First-principles data

Calculations on neutral antisite P on the Al sublattice in orthorhombic aluminium phosphide (space group Imm2) (Al-rich chemical potentials, 32 atoms per supercell, biaxial ε∥ = -1% in (110)) with GGA-PBEsol yield a formation energy of 4.01 eV.
With LAK, we obtain for orthorhombic ordered Sc0.5In0.5N (space group Pmmn) (remark: doubtful: it includes the strain energy of another functional's geometry) a formation energy of -0.99 eV/atom.
With GGA-PBE, we obtain for 3R-tantalum(IV) sulfide a calculated band gap of 0.00 eV.
Calculations on a neutral B-on-Co antisite (14-fold site) in Ti3Co20B6 (space group Fm-3m) (29-atom cell, from the pure elements) with GGA-PBE yield a formation energy of 1.04 eV.
Calculations on Ga-site Sn (site 3 of 3) in rhombohedral ordered Ga1.5Al0.5O3 (space group R3) (with 8.33% tin) with GGA-PBEsol yield a lattice constant a of 5.004 Å, a lattice constant c of 13.47 Å, a mean distance from the doped site to its 6 nearest neighbours of 2.109 Å and a change in volume per atom of 3.228 %.
Calculations on a slab model of the (11-20) surface of tantalum monocarbide (~8 Å thick, outermost Ta replaced by Nb) with GGA-PBE yield a mean distance to the nearest neighbour of 2.155 Å, a height between the outermost atoms of 5.896 Å and a distance from a replaced site to the nearest atom of the rest of the film of 2.043 Å.
With GGA-PBE, we obtain for a (110) slab of tetragonal YPbPS (space group P4/mmm) (thickness t = 8.7 Å) a surface energy of 0.45 J/m2.
With GGA-PBE, we obtain for a (001) slab of open-framework elemental silicon (Si24) (space group Cmcm) (H-terminated 6.3 Å slab) an ionization energy of 4.52 eV.